DFT results

Pb2Rb2STe2 (C2/m)
functional: r2SCAN
mean distance from Rb to its 2 nearest neighbours: 3.374 Å